When an O atom (bonded to 1 Ga and 3 Zn; 2.94 Å from the defect) at interstitial H (charge -1; as H on metal; nearest metals Zn at 1.8 Å, Zn at 2.0 Å, Ga at 2.0 Å, Ga at 2.8 Å and Zn at 3.1 Å) in InGaZnO4 (amorphous, quench rate = 3 K/ps) is calculated with HSE06 on r2SCAN geometries (remark: such values missed their lab check; a learned potential made the glass; usually not the lowest form at this charge), the C_Q (e²qQ/h) of ¹⁷O is -3.20 MHz.